PBEsol gives TiMoSi3C5 (P3m1) (-1% biaxial strain in the (0001) plane) a calculated band gap of 0.00 eV. r2SCAN predicts that WCu4 (No. 166) (remark: without LO-TO splitting) has a highest optical phonon frequency at Γ of 250 cm-1.